Computed values

rutile tin dioxide (P4$_2$/mnm, #136), point defect Zn$_{\mathrm{Sn}}$, 1 out of 8 | DFT (PBEsol) (remark: doubtful: the moment doesn't fit the electron count, so bands are partly filled on this k-mesh) | total spin moment m$_s$ of the cell: 1.018 Bohr magnetons | largest atomic spin magnetic moment: 0.128 Bohr magnetons
Cr$_3$Ge (Pm$\bar{3}$n, #223), point defect Mn$_{\mathrm{Ge}}$, 1 out of 8 | DFT-LDA (remark: doubtful) | total spin moment m$_s$ of the cell: 0.688 Bohr magnetons
ZnMgSSe (Cm, #8), point defect Cu$_{\mathrm{Zn}}$ (next to 1 S and 3 Se), 1 out of 8 | DD-r2SCANH | total spin moment m$_s$ of the cell: 1 Bohr magnetons | largest atomic spin magnetic moment: 0.337 Bohr magnetons
stannite-type HgCu$_2$GeS$_4$, substitutional vanadium on the Ge site, 1 out of 4 | r2SCAN meta-GGA | total spin moment m$_s$ of the cell: 0.999 Bohr magnetons | largest atomic spin magnetic moment: 1.252 Bohr magnetons
demicheleite-(Br) (bismuth sulfobromide) (Pnma, #62), point defect Se$_{\mathrm{Br}}$, 1 out of 8 | DFT-LDA | total spin moment m$_s$ of the cell: 1 Bohr magnetons | largest atomic spin magnetic moment: 0.699 Bohr magnetons
RhScSr$_3$O$_6$ (R$\bar{3}$c, #167), point defect In$_{\mathrm{Sr}}$, 1 out of 12 | r2SCAN meta-GGA | total spin moment m$_s$ of the cell: 1 Bohr magnetons | largest atomic spin magnetic moment: 0.209 Bohr magnetons
double perovskite Sr2AlTaO6 (Fm-3m), Ir substituting for Ta, 1 in 4 | mTASK | total spin moment m$_s$ of the cell: 2 Bohr magnetons | largest atomic spin magnetic moment: 1.156 Bohr magnetons
CePdAl₃ (I4mm), neutral interstitial Ce, 25-atom host supercell | DFT (PBEsol) (remark: doubtful) | total spin moment m$_s$ of the cell: 0.129 Bohr magnetons
OsCoF$_6$ (R$\bar{3}$, #148), point defect Cr$_{\mathrm{Co}}$, 1 out of 4 | PBEsol+U | total spin moment m$_s$ of the cell: 19 Bohr magnetons | largest atomic spin magnetic moment: 2.959 Bohr magnetons
scandium(III) sulfide (Sc$_2$S$_3$) (C2/c, #15), point defect P$_{\mathrm{S}}$ (site 1 of 2), 1 out of 30 | TASK | total spin moment m$_s$ of the cell: 1 Bohr magnetons | largest atomic spin magnetic moment: 0.381 Bohr magnetons
MnLi$_2$F$_5$ (C2/c, #15), point defect Ti$_{\mathrm{Mn}}$, 1 out of 4 | DFT (PBEsol) (remark: doubtful: the moment doesn't fit the electron count, so bands are partly filled on this k-mesh) | total spin moment m$_s$ of the cell: 4.595 Bohr magnetons | largest atomic spin magnetic moment: 3.489 Bohr magnetons
InPtCe (P$\bar{6}$2m, #189), neutral point defect In$_{\mathrm{Pt}}$ (next to 6 Ce and 3 In), calculated in a cell of 27 atoms | DFT (PBEsol) | total spin moment m$_s$ of the cell: 1.93 Bohr magnetons | largest atomic spin magnetic moment: 0.268 Bohr magnetons
2H-silicon carbide, point defect Li$_{\mathrm{Si}}$, 1 out of 36 | DFT (PBEsol) (remark: doubtful: the moment doesn't fit the electron count, so bands are partly filled on this k-mesh) | total spin moment m$_s$ of the cell: 1.222 Bohr magnetons | largest atomic spin magnetic moment: 0.270 Bohr magnetons
LaCO (C2/m), As substituting for C, 1 in 8 | DFT-LDA (remark: doubtful: the moment doesn't fit the electron count, so bands are partly filled on this k-mesh) | total spin moment m$_s$ of the cell: 0.852 Bohr magnetons | largest atomic spin magnetic moment: 0.113 Bohr magnetons
Ruddlesden-Popper barium orthostannate, point defect Li$_{\mathrm{Sn}}$, 1 out of 5 | PBEsol+SOC | total spin moment m$_s$ of the cell: 2.975 Bohr magnetons | largest atomic spin magnetic moment: 0.460 Bohr magnetons | maximum absolute local orbital moment: 0.005 Bohr magnetons
UFe8Al4 (I4/mmm), Co substituting for Fe (site 2 of 2), 12.5% Co | PBEsol+SOC (remark: doubtful: differences from other cells or methods may come from unequal k-meshes, smearings or other settings) | total spin moment m$_s$ of the cell: 10.27 Bohr magnetons
stannite Cu2ZnGeS4 (I-42m), Ni substituting for Zn, 1 in 4 | DFT (PBEsol) (remark: doubtful: the moment doesn't fit the electron count, so bands are partly filled on this k-mesh) | total spin moment m$_s$ of the cell: 1.185 Bohr magnetons | largest atomic spin magnetic moment: 0.628 Bohr magnetons
LaNiO3 (R-3c), Al substituting for Ni, 1 in 8 | HSEsol | total spin moment m$_s$ of the cell: 7 Bohr magnetons | largest atomic spin magnetic moment: 1.409 Bohr magnetons
BaTiV2O8 (P-3m1), Br substituting for O (1-fold site), 1 in 24 | r2SCAN meta-GGA | total spin moment m$_s$ of the cell: 1 Bohr magnetons
YCd2BiO6 (R3), neutral Bi vacancy, 40-atom cell | BLYP | total spin moment m$_s$ of the cell: 5.002 Bohr magnetons | largest atomic spin magnetic moment: 0.613 Bohr magnetons
scheelite-type SrMoO4 (I41/a), Ti substituting for Mo, 1 in 4 | DFT (PBEsol) | total spin moment m$_s$ of the cell: 2 Bohr magnetons | largest atomic spin magnetic moment: 0.390 Bohr magnetons
TlCsCl$_2$ (R3m, #160), point defect Cd$_{\mathrm{Tl}}$, x_Cd = 25% | DFT (PBEsol) | total spin moment m$_s$ of the cell: 1 Bohr magnetons | largest atomic spin magnetic moment: 0.324 Bohr magnetons
bismuth orthosilicate (Bi$_4$Si$_3$O$_{12}$) (I$\bar{4}$3d, #220), point defect Ti$_{\mathrm{Bi}}$, 1 out of 8 | r2SCAN meta-GGA | total spin moment m$_s$ of the cell: 1 Bohr magnetons | largest atomic spin magnetic moment: 0.707 Bohr magnetons
FrRb2Br3 (P-3m1), neutral Fr vacancy, 24-atom cell | DFT (PBEsol) | total spin moment m$_s$ of the cell: 0.980 Bohr magnetons | largest atomic spin magnetic moment: 0.081 Bohr magnetons
RhCsSe$_2$ (R3m, #160), neutral point defect Cu$_{\mathrm{i}}$, calculated in a cell of 28 atoms | WC (remark: doubtful: the moment doesn't fit the electron count, so bands are partly filled on this k-mesh) | total spin moment m$_s$ of the cell: 0.553 Bohr magnetons | largest atomic spin magnetic moment: 0.063 Bohr magnetons
Sr$_3$Ba$_{12}$P$_2$Te$_{13}$ (Fmm2, #42), near pair | r2SCAN meta-GGA | total spin moment m$_s$ of the cell: 2 Bohr magnetons
EuLi$_2$GeS$_4$ (I$\bar{4}$2m, #121), point defect Co$_{\mathrm{Li}}$, 1 out of 8 | r2SCAN meta-GGA | total spin moment m$_s$ of the cell: 30 Bohr magnetons | largest atomic spin magnetic moment: 6.901 Bohr magnetons
InAl5Sb6 (P3m1), Pb substituting for In, 1 in 4 | vdW-DF2 (remark: doubtful: the moment doesn't fit the electron count, so bands are partly filled on this k-mesh) | total spin moment m$_s$ of the cell: 0.561 Bohr magnetons | largest atomic spin magnetic moment: 0.061 Bohr magnetons
CuK$_6$Si$_2$O$_8$ (P$\bar{1}$, #2), point defect S$_{\mathrm{O}}$ (site 3 of 4), x_S = 6.25% | r2SCAN meta-GGA | total spin moment m$_s$ of the cell: 2 Bohr magnetons | largest atomic spin magnetic moment: 0.606 Bohr magnetons
BiInNa$_2$I$_6$ (R3, #146), point defect Hf$_{\mathrm{Bi}}$, 1 out of 4 | vdW-DF-C09 | total spin moment m$_s$ of the cell: 0.998 Bohr magnetons | largest atomic spin magnetic moment: 0.590 Bohr magnetons
HgZnC4N4Se4 (P1), neutral N interstitial, 28-atom cell | DFT-LDA | total spin moment m$_s$ of the cell: 1 Bohr magnetons | largest atomic spin magnetic moment: 0.481 Bohr magnetons
FeSr$_4$SbO$_8$ (Cmmm, #65), neutral point defect v$_{\mathrm{O}}$ (next to 1 Fe), calculated in a cell of 28 atoms | DFT (PBEsol) (remark: not the ground state) | total spin moment m$_s$ of the cell: 8 Bohr magnetons | largest atomic spin magnetic moment: 3.483 Bohr magnetons